Calculated properties

According to DFT-r2SCAN, ordered BaTeSe0.5S0.5 (space group P1) (-2.4% biaxial strain in the (001) plane) has a half-trace of the in-plane stress tensor (compression negative) of -1.340 GPa.
At the DFT-PBEsol level, ordered Sc0.25In0.5Ga0.25N (space group C2/m) (+3% biaxial strain in the (010) plane, other dimensions held) shows a half-trace of the in-plane stress tensor (compression negative) of 11.42 GPa.
At the DFT-PBEsol level, CaGe2O5 (space group P-1) (-2% biaxial strain in the (100) plane) shows a half-trace of the in-plane stress tensor (compression negative) of -5.896 GPa.
According to GAM, ordered Rb2S0.5Se0.5 (space group P4/mmm) (+1% biaxial strain in the (001) plane) has a half-trace of the in-plane stress tensor (compression negative) of 0.294 GPa.
According to DFT-r2SCAN, In4N2PSb (space group P3m1) (-3% biaxial strain in the (0001) plane, other dimensions held) has a half-trace of the in-plane stress tensor (compression negative) of -5.542 GPa.
According to r2SCAN+D4, InGaNAs (space group R3m) (-2% biaxial strain in the (0001) plane) has a half-trace of the in-plane stress tensor (compression negative) of -3.849 GPa.
At the DFT-r2SCAN level, ordered Cd0.25Zn0.75O (space group R3m) (-2.4% biaxial strain in the (11-20) plane) shows a half-trace of the in-plane stress tensor (compression negative) of -4.164 GPa.
According to optB86b-vdW, Sb2S2Se (space group R-3m) (-0.75% biaxial strain in the (0001) plane) has a half-trace of the in-plane stress tensor (compression negative) of -0.749 GPa.
At the DFT-PBEsol level, IrPtSn4 (space group P4/mmm) (+1.6% biaxial strain in the (001) plane) shows a half-trace of the in-plane stress tensor (compression negative) of 2.842 GPa.
According to HSE03, ordered SnS0.4Se0.4Te0.2 (space group R3m) (+2.4% biaxial strain in the (10-10) plane) has a half-trace of the in-plane stress tensor (compression negative) of 1.154 GPa.
According to DFT-PBEsol, Zn2Ga3AlO8 (space group R-3m) (+3% biaxial strain in the (0001) plane, other dimensions held) has a half-trace of the in-plane stress tensor (compression negative) of 12.08 GPa.
According to DFT-r2SCAN, BaAgGa3 (space group I4mm) (+2.4% biaxial strain in the (001) plane) has a half-trace of the in-plane stress tensor (compression negative) of 1.723 GPa.
At the TM level, Sr2ZnTe2F2 (space group P-4m2) (+1.2% biaxial strain in the (100) plane) shows a half-trace of the in-plane stress tensor (compression negative) of 1.377 GPa.
According to r2SCAN+D3(BJ), Mo3SSe4Te (space group Cm) (-3.6% biaxial strain in the (100) plane) has a half-trace of the in-plane stress tensor (compression negative) of -5.297 GPa.
According to DFT-r2SCAN, ordered Ba1.5Sr0.5Ag2Se3 (space group Cm) (-1.5% biaxial strain in the (100) plane, other dimensions held) has a half-trace of the in-plane stress tensor (compression negative) of -1.755 GPa.
According to DFT-PBEsol, La2FeAlO6 (space group I4/m) (+3% biaxial strain in the (001) plane) (remark: not the ground state) has a half-trace of the in-plane stress tensor (compression negative) of 7.809 GPa.
At the r2SCAN-L level, TiAg3 (space group P6_3/mmc) (+2% biaxial strain in the (0001) plane) (remark: doubtful) shows a half-trace of the in-plane stress tensor (compression negative) of 3.235 GPa.
At the vdW-DF3-opt1 level, KAlSbH (space group R3m) (-2% biaxial strain in the (0001) plane) shows a half-trace of the in-plane stress tensor (compression negative) of -1.865 GPa.
At the DFT-HSE06 level, AgAuSn8 (space group C222) (+2% biaxial strain in the (100) plane, other dimensions held) shows a half-trace of the in-plane stress tensor (compression negative) of 2.222 GPa.
At the DFT-PBEsol level, SrIn2O4 (strontium indate) (space group Pnma) (-3% biaxial strain in the (010) plane) shows a half-trace of the in-plane stress tensor (compression negative) of -7.798 GPa.
At the r2SCAN+rVV10 level, WO3 (tungstic oxide) (space group P-42_1m) (-2.25% biaxial strain in the (100) plane) shows a half-trace of the in-plane stress tensor (compression negative) of -1.818 GPa.
According to DFT-r2SCAN, ordered Cd0.5Zn0.5In2O4 (space group R3m) (+1.6% biaxial strain in the (0001) plane, other dimensions held) has a half-trace of the in-plane stress tensor (compression negative) of 5.449 GPa.
According to DFT-r2SCAN, V2MoO8 (space group Cmm2) (-2% biaxial strain in the (001) plane) (remark: doubtful: two programs disagree under PBEsol) has a half-trace of the in-plane stress tensor (compression negative) of -5.806 GPa.
At the r2SCAN-L level, InBi (indium bismuthide) (space group P4/nmm) (+2.4% biaxial strain in the (001) plane) shows a half-trace of the in-plane stress tensor (compression negative) of 1.085 GPa.